Computed values

| crystal | space group | system | functional | remark | result | lab value |
|---|---|---|---|---|---|---|
| NiAgCu5 | R3m | - | WC | - | magnetic moment 0.03 μB/atom | - |
| Bi$_2$Ba$_5$O$_2$ | P4/mmm | point defect v$_\text{Bi}^{×}$ (8-fold site), 36 atoms per supercell | DD-r2SCANH | - | computed widest gap near the Fermi level 0.302 eV; largest spin moment on one atom 0.014 μB | - |
| Ga$_2$CoIr(110) surface | P4/mmm | 4.2 Å slab | HSE06 hybrid DFT | - | computed band gap 0.00 eV | - |
| calcium iodide | R$\bar{3}$m | point defect Te$_\text{I}$, substituted fraction x = 1/24 | B1WC | - | computed widest gap near the Fermi level 2.755 eV; computed gap between filled and empty levels 1.436 eV; net spin moment of the cell 1 μB | undoped CaI2 (P-3m1): band gap 6.0 eV |
| GaRuSc | P$\bar{6}$2m | point defect v$_\text{Ga}^{×}$ (next to 6 Ru and 3 Sc), supercell size: 27 atoms, reference: pure elements | PET-OMAD-S (machine-learned potential) | - | formation energy 3.09 eV | - |
| Ru$_2$Zr$_3$Mg | P4/mmm | - | PBEsol+DMFT | - | largest lasting moment of a d shell in the paramagnet 0.000 μB; largest instantaneous moment of a d shell 1.477 μB; mass enhancement of the quasiparticles 1.056 | - |
| Sn$_2$InTe$_4$(110) surface | I$\bar{4}$2d | 11.1 Å slab | HSE06 hybrid DFT | doubtful: it includes the strain energy of another functional's geometry | surface energy 0.13 J/m2 | - |
| Ta$_2$Zr$_2$Mg$_5$ | Immm | - | r2SCAN meta-GGA | - | formation energy 0.12 eV/atom | - |
| Zr$_{12}$HfMg$_3$ | P4/mmm | point defect Hf$_\text{Mg}^{×}$ (site 2 of 2), 32 atoms per supercell | r2SCAN meta-GGA | - | mean outward shift of the defect site's first shell of neighbours -0.014 Å; largest shift of a host atom 0.047 Å | - |
| AuIr$_2$Y$_3$Mg$_3$(10$\bar{1}$0) surface | P$\bar{6}$2m | 19.1 Å slab | r2SCAN+SOC | - | density of states within about 0.2 eV of the Fermi level 0.576 states/eV per atom | - |
| CuV2O6 | P-1 | (110) surface, 12.8 Å film | WC | - | largest spin moment on one atom 0.541 μB | - |
| MnBaP$_2$S$_8$ | P$\bar{3}$ | point defect Si$_\text{P}$, substituted fraction x = 1/6 | HSE06 hybrid DFT | - | computed gap between filled and empty levels 0.000 eV; net spin moment of the cell 8 μB; largest spin moment on one atom 3.600 μB | - |
| tribarium silicate | I4/mcm | point defect Cr$_\text{Si}$, substituted fraction x = 1/4 | HSE06 hybrid DFT | doubtful: it includes the strain energy of another functional's geometry | substitution energy 3.73 eV | - |
| Ba$_4$Sb$_3$ | I$\bar{4}$3d | point defect Sr$_\text{Ba}$, substituted fraction x = 1/16 | r2SCAN meta-GGA | - | density of states within about 0.4 eV of the Fermi level 0.945 states/eV per atom | - |
| Al$_2$Mo$_3$C(001) surface | P4$_1$32 | 6.8 Å slab | rMS-RPBEl | - | work function 4.14 eV | - |
| Co$_3$LuB$_2$ | P6/mmm | - | r2SCAN meta-GGA | - | density of states within about 0.4 eV of the Fermi level 0.562 states/eV per atom | - |
| MgNb2S4 | Pnnm | (001) surface, 6.7 Å film | PET-MAD-S 1.6+D3(BJ) (machine-learned potential) | - | surface energy 1.77 J/m2 | - |
| SnNi$_2$Y$_2$(010) surface | Immm | 8.3 Å slab | HSE06 hybrid DFT | - | work function 3.66 eV | - |
| BiMoTi$_4$(010) surface | C2/m | 5.1 Å slab | DFT-LDA | - | work function 3.62 eV | - |
| Bi$_2$RhCa(100) surface | P4/nmm | 9.0 Å slab | rev-vdW-DF2 | - | work function 3.81 eV | - |
| La$_5$Mg$_4$Sr | P4/mmm | point defect Ca$_\text{La}$ (8-fold site), substituted fraction x = 1/20 | r2SCAN meta-GGA | - | lattice constant a 4.018 Å; lattice constant c 21.42 Å; mean distance from the doped site to its 8 nearest neighbours 3.450 Å; change in volume per atom 0.153 % | - |
| CuHfGe$_2$(100) surface | P4/nmm | 7.5 Å slab | r2SCAN+SOC | doubtful: it includes the strain energy of another functional's geometry | surface energy 1.77 J/m2 | - |
| Cd2HgS3 | P3m1 | (11-20) surface, 8.3 Å film | WC | - | computed smallest direct gap 1.232 eV | - |
| Ir3Pt | I4/mmm | neutral C interstitial, 32-atom cell | r2SCAN meta-GGA | - | density of states within about 0.4 eV of the Fermi level 1.030 states/eV per atom | - |